Simulation summary

GGA-PBE predicts that PbGe$_9$ in Imm2 has a formation energy per atom of 0.08 eV atom⁻¹.
GGA-PBE predicts that Pb$_3$GeSi$_6$ in R3m has a formation energy per atom of 0.36 eV atom⁻¹.
DFT-LDA predicts that Tl$_2$SiSe$_3$ in P-1 (remark: doubtful: it includes the strain energy of another functional's geometry) has a formation energy per atom of -0.39 eV atom⁻¹.
GGA-PBE gives TbCo3Ni2Ge in P63/mmc a formation energy per atom of -0.28 eV atom⁻¹.
DFT-LDA predicts that AlVSe$_4$ in I-4 (remark: doubtful: it includes the strain energy of another functional's geometry) has a formation energy per atom of -0.49 eV atom⁻¹.
DFT-LDA gives CoFe$_2$Ni in P4mm (remark: doubtful: it includes the strain energy of another functional's geometry) a formation energy per atom of 0.10 eV atom⁻¹.
PET-OMat-S+D3(BJ) (machine-learned potential) predicts that SrPbAsBr in Pmm2 has a formation energy per atom of -0.84 eV atom⁻¹.
r²SCAN gives Hf$_3$TiCN$_3$ in I4mm (remark: doubtful: it includes the strain energy of another functional's geometry) a formation energy per atom of -1.81 eV atom⁻¹.
DFT-LDA predicts that HfCoIrSi$_2$ in Cmme (remark: doubtful: it includes the strain energy of another functional's geometry) has a formation energy per atom of -0.87 eV atom⁻¹.
r²SCAN predicts that ordered Ta$_{0.375}$Nb$_{0.625}$N in P3m1 has a formation energy per atom of -1.37 eV atom⁻¹.
SCAN predicts that RuCoSi$_4$ in R-3m (remark: doubtful: it includes the strain energy of another functional's geometry) has a formation energy per atom of -0.34 eV atom⁻¹.
MACE-MPA-0+D3(BJ) (machine-learned potential) predicts that Ba$_2$SeI$_2$ in Ibam has a formation energy per atom of -2.02 eV atom⁻¹.
DFT-LDA predicts that TiMoCN in R3m has a formation energy per atom of -1.13 eV atom⁻¹.
LAK gives NaLi$_6$Sc in R-3m (remark: doubtful: it includes the strain energy of another functional's geometry) a formation energy per atom of 0.15 eV atom⁻¹.
GGA-PBE predicts that ordered TiGe$_{0.5}$Si$_{0.5}$ in P4/mmm has a formation energy per atom of -0.47 eV atom⁻¹.
AM05 gives MnNiO$_2$ in P3m1 (remark: doubtful: it includes the strain energy of another functional's geometry) a formation energy per atom of -0.80 eV atom⁻¹.